Simulation summary

Task: estimate the r2SCAN+rVV10 result for a free-standing (-101) film of 8 cation layers cut from monoclinic (P21/c) Hf0.5Zr0.5O2 (Hf and Zr in alternate planes, with 1 NH3 taken up on each face per 35 Å² cell) (remark: not checked against measurements; sensitive to the arrangement of H; the k-mesh can miss a band edge).
Answer: ionisation energy I (mean of top and bottom faces) 5.60 eV, Eea averaged over the two sides 1.33 eV and calculated bandgap energy (counting any surface states) 4.27 eV